Computed values

Q: What does r2SCAN give for Sb_Se in CdZn7S7Se [P3m1, #156] (1 out of 4)?
A: The lattice constant a is 3.855 Å, the lattice constant c is 25.71 Å, the mean distance from the doped site to its 4 nearest neighbours is 2.655 Å and the change in volume per atom is 0.498 %.